DFT results

CN* adlayer on Ni–Si-terminated NiSi(010) (cell axes b < a < c), 1.16 nm² cell; r2SCAN+rVV10//rev-vdW-DF2 (remark: not checked against measurements); integral formation energy per adsorbate at 0.9 nm⁻² coverage, vs. CH4(g), NH3(g) and H2(g): 2.22 eV; integral formation energy per adsorbate at 5.2 nm⁻² coverage, vs. CH4(g), NH3(g) and H2(g): 2.28 eV; integral formation energy per adsorbate at 6.9 nm⁻² coverage, vs. CH4(g), NH3(g) and H2(g): 2.46 eV; integral formation energy per adsorbate at 7.8 nm⁻² coverage, vs. CH4(g), NH3(g) and H2(g): 2.64 eV
an adlayer of NH2 on Si-terminated C49-TiSi2(021) (axes a < c < b), 1.36 nm² cell; rev-vdW-DF2 (remark: not checked against measurements; the surface itself rearranges; may be far too high, as forms that rebuild the surface were set aside); adlayer formation energy per adsorbate at 16.2/nm², with gaseous NH3 and H2 as reference states: -0.20 eV
layer of atomically adsorbed hydrogen on the (110) face of tetragonal MoSi2 terminated by molybdenum and silicon, 1.25 nm² cell; optB88-vdW//rev-vdW-DF2 (remark: not checked against measurements; the surface itself rearranges); E_form per adsorbate (mean, 16.8 nm⁻², H2(g) reference): -0.14 eV
an adlayer of acac on Ru(10-15), 1.35 nm² cell, acac: acetylacetonate; rev-vdW-DF2 (remark: not checked against measurements; a forced packing, past saturation); integral formation energy per adsorbate at 5.2 nm⁻² coverage, vs. CH4(g), H2O(g) and H2(g): 4.68 eV
an adlayer of CH3O on Mo(111), 1.2 nm² cell; rev-vdW-DF2; integral formation energy per adsorbate at 0.8 nm⁻² coverage, vs. CH4(g), H2O(g) and H2(g): -0.29 eV; integral formation energy per adsorbate at 3.3 nm⁻² coverage, vs. CH4(g), H2O(g) and H2(g): -0.34 eV; integral formation energy per adsorbate at 5.8 nm⁻² coverage, vs. CH4(g), H2O(g) and H2(g): -0.37 eV; integral formation energy per adsorbate at 6.7 nm⁻² coverage, vs. CH4(g), H2O(g) and H2(g): -0.36 eV; integral formation energy per adsorbate at 8.3 nm⁻² coverage, vs. CH4(g), H2O(g) and H2(g): -0.28 eV; integral formation energy per adsorbate at 10.0 nm⁻² coverage, vs. CH4(g), H2O(g) and H2(g): -0.05 eV